Simulation summary

a-HfO2 (6.7 OH/nm²), reaction Hf(NMe2)4 → HfC8H24N4(H)* (in which the surface's O-H bond parts, with what it took from the surface in brackets; Hf(NMe2)4 = tetrakis(dimethylamido)hafnium) at a full inhibitor layer of 1,2,4-triazole (bound by triazole + OH* → C2H2N3* + H2O; 4.2 per nm²), in-plane cell area 1.19 nm² by r2SCAN+rVV10 (remark: one patch of a glass that a learned potential made) → length of the reacting N–H bond in the transition-state structure 1.48 Å, length of the reacting O–H bond in the transition-state structure 1.17 Å